We ran BLYP on ordered Mg0.5Zn0.5O (Cm, #8) and found that its average electron effective mass is 0.27 m₀.
As measured, unstrained ZnS (cubic, F-43m) has an electron mass of 0.34 m_e. When zinc-blende ZnS (F-43m) (+2.4% biaxial strain in the (001) plane, other dimensions held) is calculated with DFT-r2SCAN, the average electron effective mass is 0.18 m₀.